NbSi(001) slab (P213, No. 198), 5.0-Å-thick slab | DFT-PBEsol | γ_surf: 2.1 J/m^2
RhSb (Pnma), (001) surface, 9.5 Å film | PET-OMAD-S (machine-learned potential) | γ_surf: 1.1 J/m^2
Ag4NiSc5(110) slab (P4/mmm, No. 123), 9.3-Å-thick slab | SOGGA (remark: doubtful: it includes the strain energy of another functional's geometry) | γ_surf: 1.3 J/m^2
SbPS4 (C2221), (110) surface, 5.4 Å film | SevenNet-l3i5+D3(BJ) (machine-learned potential) | γ_surf: 0.1 J/m^2
Pu (Fddd), (010) surface, 12.4 Å film | MS-B86bl (remark: doubtful: it includes the strain energy of another functional's geometry) | γ_surf: 2.3 J/m^2
YCoGa (P-62m), (10-10) surface, 11.9 Å film | DFT (r2SCAN) | γ_surf: 1.6 J/m^2
Ga4Rh2IrSr(10-10) slab (R-3m, No. 166), 6.1-Å-thick slab | hybrid DFT (HSE06) (remark: doubtful: it includes the strain energy of another functional's geometry) | γ_surf: 1.5 J/m^2
Ti6CBi2 (I4/mmm), (101) surface, 4.8 Å film | DFT-PBEsol | γ_surf: 1.3 J/m^2
ZnTa2Ti2(010) slab (Fmmm, No. 69), 8.7-Å-thick slab | DFT (LDA) (remark: doubtful: it includes the strain energy of another functional's geometry) | γ_surf: 2.3 J/m^2
GaMgNO(100) slab (Pca21, No. 29), 5.6-Å-thick slab | hybrid DFT (HSE06) | γ_surf: 1.5 J/m^2
ZnNi2V(110) slab (P4/mmm, No. 123), 5.4-Å-thick slab | hybrid DFT (HSE06) (remark: doubtful: it includes the strain energy of another functional's geometry) | γ_surf: 2.2 J/m^2
In3SbTe2(100) slab (Immm, No. 71), 6.5-Å-thick slab | MACE-MPA-0 (machine-learned potential) | γ_surf: 0.3 J/m^2
Ni3CoFe2(10-10) slab (P-3m1, No. 164), 4.3-Å-thick slab | DFT-PBEsol | γ_surf: 2.7 J/m^2
SnHfSr2O6(100) slab (I4/m, No. 87), 11.4-Å-thick slab | DFT (r2SCAN) | γ_surf: 1.4 J/m^2
ZnVHf2(110) slab (P4/mmm, No. 123), 11.6-Å-thick slab | DFT (r2SCAN) | γ_surf: 2.0 J/m^2
Ag2Te2Se (C2/m), (001) surface, 17.1 Å film | HISS (remark: doubtful: it includes the strain energy of another functional's geometry) | γ_surf: 0.9 J/m^2